An In atom (bonded to 5 O; 3.96 Å from the defect) at an O vacancy (charge +2; the missing O was bonded to 3 In; nearest metals In at 2.3 Å, In at 2.5 Å, In at 3.0 Å, In at 3.6 Å and In at 3.7 Å) in amorphous In-Zn oxide (In:Zn = 5:1) was studied in DFT (r2SCAN) (remark: such values missed their lab check, which had only other elements; a learned potential made the glass; includes a lasting rearrangement of the glass), where its ¹¹⁵In quadrupole coupling C_Q (eQV_zz/h) equals 168 MHz and its asymmetry parameter η of the electric field gradient tensor equals 0.25.
Within RPBE//rev-vdW-DF2, the elementary step N2O* → NO* + N* over Mo(110) in the presence of 1.7 adsorbed PhEt molecules per nm² (1.75 nm² cell, PhEt: ethylbenzene) (remark: it may split as it lands; the search may have missed a lower arrangement of the layer) is found to have an activation barrier relative to the adsorbed reactant of 0.40 eV.
A C atom (bonded to 2 H and 2 C; C-C 1.52 Å) of intact adsorbed BuSH on bare W(110) slab (coverage 0.88 per nm²) was studied in r²SCAN on r²SCAN+rVV10 geometries (remark: at best metastable, as a reacted form is lower; the hole is probably overscreened in this small cell; a charge-transfer final state, so the main line may lie higher), where its Bader charge of C with the core hole (hole charge included) equals -1.08 e and its ΔN_Bader of the adsorbate (core-hole state minus ground state, overestimates charge transfer) equals 0.41.
B at an interstitial site in ZB GaAs (charge -1, no free-carrier scattering, 1e20 defects/cm³) was studied in PBEsol (partly with r²SCAN force constants) + T-matrix and Boltzmann transport (remark: the same calculation in r2SCAN missed its lab check on dopants that give free carriers; the defect's scattering is probably a little low; from a small supercell, whose images affect the defect strongly), where its 200 K lattice thermal conductivity equals 17.4 W/(m·K), its 400 K lattice thermal conductivity equals 10.8 W/(m·K) and its 600 K lattice thermal conductivity equals 8.08 W/(m·K).
Within r²SCAN+rVV10, OH on Pt(111) bearing a (2×2) quarter layer of O at fcc sites (coverage 0.94 per nm², intact) (remark: the program warned about an electronic state) is found to have a surface deformation energy of 0.04 eV, a molecular deformation energy on adsorption of 0.00 eV, an interaction energy between the deformed adsorbate and the deformed surface of -2.28 eV, a non-local dispersion part of the adsorption energy of -0.15 eV, a ZPE change on adsorption of 0.12 eV and a highest normal-mode wavenumber of the adsorbate in the harmonic approximation of 3732 1/cm.
Within DFT (r2SCAN), an In atom (bonded to 5 O; 3.54 Å from the defect) at interstitial H (charge -1; as H on metal; nearest metals Ga at 1.7 Å, Zn at 1.7 Å, Ga at 2.4 Å, In at 2.9 Å and In at 2.9 Å) in amorphous In-Ga-Zn oxide (In:Ga:Zn = 3:2:1) (remark: not checked against measurements; a learned potential made the glass; usually not the lowest form at this charge; without the cell's charged background, about 0.2 eV higher per unit of positive charge; with the core hole its sign may differ) is found to have an initial-state chemical shift of the In 1s binding energy from its mean in the defect-free film of 0.14 eV and a defect-induced initial-state shift in the In 1s binding energy of the same atom of 0.08 eV.
The Mg–Ti complex (Mg_Hf–Ti_Hf) in HfO2 in Pca2_1, no. 29 (charge -1, spin 1/2, about C1 symmetry, nucleus: O with 3 Hf at 2.03 to 2.22 Å, 2.58 Å from the atom with the most spin) was studied in PBEsol on HSE06 geometries (remark: this charge is never the stable one; the electron may be partly the host's own), where its a_iso(¹⁷O) equals -9.53 MHz, its ¹⁷O anisotropic HFCC A_aniso (A∥ = A_iso + 2A_aniso) equals -17.6 MHz, its eQV_zz/h at the ¹⁷O nucleus equals 1.90 MHz and its local spin population from Voronoi analysis equals 0.112 electrons.
5-atom Co cluster supported on α-cristobalite SiO2(101) with a single-silanol density of 4.9 nm⁻² (lowest form found, unreacted with the surface) was studied in DFT (PBEsol) (remark: the same calculation in r2SCAN+rVV10 missed its lab check; may include a change of the surface itself; rests on an intact structure that is metastable against reacting with the surface; a cluster changed between flat and heaped in this method; the flat form isn't level), where its energy released per atom when isolated adatoms aggregate into the cluster (positive if exothermic) equals 2.34 eV, its adatom detachment energy (one atom, final state an isolated adatom) equals 3.04 eV, its excess energy per atom relative to the bulk metal equals 2.68 eV, its average energy per atom needed to remove all atoms of the cluster from the surface to vacuum as free atoms equals 3.14 eV and its fragmentation energy into adsorbed clusters of 3 and 2 atoms equals 3.32 eV.
Within hybrid DFT (HSE06), Sc on Zr's site next to Ta on Zr's site in monoclinic ZrO2 in P21/c (charge -1, spin 1/2, about C1 symmetry, nucleus: O with 1 Ta at 2.02 Å and 2 Zr at 2.09 to 2.15 Å, 2.02 Å from the atom with the most spin) is found to have a p contribution to the site's PAW-sphere spin magnetisation of -0.001 electrons.
Within harmonic transition-state theory on rev-vdW-DF2, the reaction Ti(N(CH3)2)2Cl2* → Ti(N(CH3)2)2Cl* + Cl* on Al-terminated γ-TiAl(110) precovered with 7.3 Cl per nm² (1.37 nm² cell) (remark: this method missed its lab check on clean surfaces' barriers; the layer has a lower arrangement that the search missed; the saddle has no imaginary mode on a rigid slab; the surface itself rearranges; counts from the reactant's rearranged layer; the top may be too high, as its layer is in a higher form than the reactant's; the search may have missed a lower arrangement of the layer; may include a further rebuilding of the surface; the layer is metastable; any barrier to entering the layer is left out; may be too fast, as any rise to the separated fragments isn't counted) is found to have a log10 of the reactive uptake coefficient at 300 °C, excluding site blocking by the layer of -8.0.
nitrogen on oxygen's site with extra fluorine near the interface of amorphous SiO2 on amorphous InGaZnO4, model 2 (3.5 Å into the amorphous InGaZnO4 from interface 1) was studied in hybrid DFT (HSE06) (remark: one site in one model), where its net spin moment of the cell at charge +5 equals 1 Bohr magnetons and its largest Hirshfeld atomic magnetic moment, on N, in charge state +5 equals 0.42 Bohr magnetons.
interstitial Ir in Si-rich a-SiN:H (13 at.% H) (charge 0, mean over cells' lowest sites) was studied in DD-PBE0 on r²SCAN geometries (remark: not checked against measurements; the glass is a bond-switching model; an electronic state is unsure), where its E_sol (ref. free Ir atom) equals -6.33 eV.
an atomic O adlayer on the stepped Rh(211) surface (5.6 O atoms/nm²) was studied in BEEF-vdW on rescaled rev-vdW-DF2 geometries (remark: the same calculation in rev-vdW-DF2 missed its lab check on pure metals), where its average O adsorption energy referenced to gaseous H2O less H2, negative if exothermic equals 0.47 eV.
Ir on the Ga site in Ga3AlP4 in P-43m, no. 215 (an ordered alloy) was studied in DD-RSH-CAM (remark: a lower state may be missing), where its zero-phonon energy for electron capture at a centre of charge +1 equals 1.62 eV, its relaxation energy E_rel (electron capture, initial charge +1) equals 0.25 eV, its mean phonon energy ħω for electron capture at q = +1 equals 29 meV, its Huang–Rhys factor (lower bound) for electron capture in the +1 charge state equals 8.5, its classical CC-diagram barrier to nonradiative electron trapping by a defect of charge +1 equals 1.91 eV and its free-to-bound emission peak (radiative electron capture, initial q = +1) equals 1.37 eV.
the aqueous equilibrium [ReO3(OH)(H2O)] + C2H5NO2 ⇌ [ReO3(C2H4NO2)(H2O)] + H2O (ligand, in any protonation state: glycinate) was studied in ωB97M-V/C-PCM//B3LYP-D4 with no outer waters (remark: not checked against measurements, and ωB97M-V/SMD's mean absolute error on binding constants is 9.3 log units), where its decimal logarithm of the equilibrium constant K at 25 °C equals 7.2.
Within DFT (r2SCAN), InSb (F-43m) with Te replacing 1.56% of the Sb atoms (2.3×10²⁰ cm⁻³) (periodic array of neutral dopants, at the undoped r2SCAN+rVV10 lattice, no spin-orbit coupling) (remark: not checked against measurements) is found to have a Fermi energy referenced to the CBM (RBA, dopant-free host, same electron density) of 0.842 eV and a rigid-band DOS at E_F of the host at the same n-type carrier concentration of 1.9e+21 per eV per cm³.